DFT results

Compound  Space group  Case  Theory  Remark  Result
PtPdSi  Pnma, no. 62  neutral palladium on the platinum site, 24-site supercell  HSE12  -  density of states within about 0.4 eV of the Fermi level 0.134 states/eV per atom
Ba4Co4Si3Ge  I4mm, no. 107  -  PBEsol  -  density of states within about 0.4 eV of the Fermi level 0.750 states/eV per atom; energy of mixing from BaCoSi and BaCoGe in the P4/nmm structure 0.349 meV/atom
Mg2IrSi2  P4/mbm, no. 127  -  LDA  -  density of states within about 0.4 eV of the Fermi level 0.179 states/eV per atom
MgNi2Sb  Fm-3m  Ag substituting for Ni, 1 in 16  PBEsol  -  density of states within about 0.4 eV of the Fermi level 0.448 states/eV per atom
SnGe6Si  Cm, no. 8  manganese substitutional on silicon, 1 out of 4  LDA  -  density of states within about 0.4 eV of the Fermi level 0.139 states/eV per atom; spin polarisation near the Fermi level -3.80 %; net spin moment of the cell 3.422 μB; largest spin moment on one atom 3.743 μB
Ti2Pt2Pd  P4/mbm  Zn substituting for Pt, 1 in 12  HSEsol  -  density of states within about 0.4 eV of the Fermi level 0.368 states/eV per atom
BaNi3Zn2  P6/mmm, no. 191  neutral zinc vacancy, 36-site supercell  LDA  -  density of states within about 0.4 eV of the Fermi level 0.570 states/eV per atom
HfCoNiIn  F-43m, no. 216  palladium substitutional on nickel, 1 out of 8  r²SCAN+rVV10  -  density of states within about 0.4 eV of the Fermi level 0.310 states/eV per atom; spin polarisation near the Fermi level 16.54 %; net spin moment of the cell 15.31 μB; largest spin moment on one atom 1.580 μB
ZnSn2  Fm-3m, no. 225  neutral tin interstitial, 24-site supercell  HSE06  doubtful  density of states within about 0.4 eV of the Fermi level 0.421 states/eV per atom
AlB2  P6/mmm  Ge substituting for Al, 1 in 8  OFR2  -  density of states within about 0.4 eV of the Fermi level 0.127 states/eV per atom
SrCu3O4  Cmmm, no. 65  -  PBEsol  -  density of states within about 0.4 eV of the Fermi level 0.331 states/eV per atom; spin polarisation near the Fermi level 4.95 %; largest spin moment on one atom 0.185 μB
Ti2Rh  I4/mmm, no. 139  lutetium substitutional on rhodium, 1 out of 9  HSE06  -  density of states within about 0.4 eV of the Fermi level 0.557 states/eV per atom
Pd4SeS7  P3m1, no. 156  -  HSE03  -  density of states within about 0.4 eV of the Fermi level 0.247 states/eV per atom
Zr5Pb3Se  P63/mcm, no. 193  tellurium substitutional on selenium, 1 out of 4  MS1  -  density of states within about 0.4 eV of the Fermi level 0.484 states/eV per atom
Rb2Mo3As3  P-6m2, no. 187  neutral molybdenum on the arsenic site (site 1 of 2), 32-site supercell  HSE06  -  density of states within about 0.4 eV of the Fermi level 0.290 states/eV per atom
Cu6CrO8  Fm-3m  neutral Cu vacancy, 30-atom cell  PBEsol  -  density of states within about 0.4 eV of the Fermi level 0.409 states/eV per atom; spin polarisation near the Fermi level 3.17 %; net spin moment of the cell 4.337 μB; largest spin moment on one atom 2.148 μB